{"formula": "(010) orthorhombic VScGe2Si2 surface", "sg": "#38", "case": "t_film = 5.4 Å", "xc": "PBEsol", "⟨d_NN⟩ [Å]": 2.534, "z_max − z_min of the slab's atomic positions [Å]": 4.076, "separation of the closest pair of atoms [Å]": 2.429}
{"formula": "(10-10) trigonal FeMnTe2 surface", "sg": "#164", "case": "t_film = 7.0 Å", "xc": "PBEsol", "⟨d_NN⟩ [Å]": 2.537, "z_max − z_min of the slab's atomic positions [Å]": 5.896, "separation of the closest pair of atoms [Å]": 2.457}
{"formula": "1T-TiSe2", "sg": "P-3m1", "case": "sheet, 1 layer", "xc": "PBE+D3(BJ)", "⟨d_NN⟩ [Å]": 2.549, "vertical distance between the top and bottom atoms [Å]": 3.139, "lattice parameter a [Å]": 3.479}
{"formula": "(11-20) trigonal ordered In0.5Al0.5N surface", "sg": "#156", "case": "t_film = 5.0 Å", "xc": "PBEsol", "⟨d_NN⟩ [Å]": 1.934, "z_max − z_min of the slab's atomic positions [Å]": 3.762, "separation of the closest pair of atoms [Å]": 1.793}
{"formula": "(100) tetragonal CdKSb surface", "sg": "#129", "case": "t_film = 9.6 Å", "xc": "r2SCAN", "⟨d_NN⟩ [Å]": 3.090, "z_max − z_min of the slab's atomic positions [Å]": 7.464, "separation of the closest pair of atoms [Å]": 2.807}
{"formula": "monoclinic VHfSe4", "sg": "#10", "case": "isolated sheet, 2-layer", "xc": "PBE+D3(BJ)", "⟨d_NN⟩ [Å]": 2.553, "vertical distance between the top and bottom atoms [Å]": 9.237, "mean spacing of neighbouring layers [Å]": 5.984}
{"formula": "(010) orthorhombic AlGaScN3 surface", "sg": "#44", "case": "t_film = 4.4 Å", "xc": "PBE", "⟨d_NN⟩ [Å]": 2.082, "z_max − z_min of the slab's atomic positions [Å]": 2.330, "separation of the closest pair of atoms [Å]": 2.037}
{"formula": "(100) monoclinic MoFeSi2 surface", "sg": "#4", "case": "t_film = 14.0 Å", "xc": "PBEsol", "⟨d_NN⟩ [Å]": 2.340, "z_max − z_min of the slab's atomic positions [Å]": 12.81, "separation of the closest pair of atoms [Å]": 2.256}